First-principles data

(10-10) rhombohedral Pd2Te3 surface (space group R-3, No. 148), 8.1 Å thick by GGA-PBEsol → E_surf 0.59 J/m^2
hexagonal Na6WP4 (space group P63mc, No. 186), As-on-P substitution (AsP) (7-fold site), 1/16 substitution by r²SCAN → unit-cell parameter a 9.122 angstrom, c 7.167 angstrom, average distance from the dopant site to its nearest neighbor 2.400 angstrom, volume change per atom 0.472 %
LuCo3B2 (space group P6/mmm) by r2SCAN+SOC → DOS within ~0.4 eV of EF 0.562 states/eV per atom
(100) orthorhombic CsCNSe surface (space group Pnma, No. 62), 12.1 Å thick by BLYP → EA 1.43 eV
(010) monoclinic MnBSi surface (space group P21/m, No. 11), 5.7 Å thick by GGA-PBEsol → mean nearest-neighbor separation 1.919 angstrom, geometric slab thickness excluding atomic radii 4.531 angstrom, min. internuclear distance 1.711 angstrom
CuZnBi (space group Cmcm), sheet, 1 layer by LDA → DOS within ~0.2 eV of EF 0.252 states/eV per atom
(001) monoclinic Mg4CuIn surface (space group C2/c, No. 15), 9.9 Å thick by HSE → DOS within ~0.2 eV of EF 0.360 states/eV per atom
tetragonal Sc6CoNiIn4 (space group I4/mmm, No. 139) by MACE-MPA-0 (machine-learned potential) → isotropic shear modulus μ (Hill approximation) 36.96 GPa, aggregate Young's modulus Y (VRH) 95.03 GPa, maximum zone-centre vibrational frequency of the computational cell 223.7 cm^-1, excess enthalpy over a mechanical mixture of P4/mmm Sc3CoIn2 and P4/mmm Sc3NiIn2 0.047 meV atom⁻¹, polycrystalline Poisson's ratio ν (Hill average) 0.285, longitudinal sound velocity vl (polycrystalline) 4.607 km s⁻¹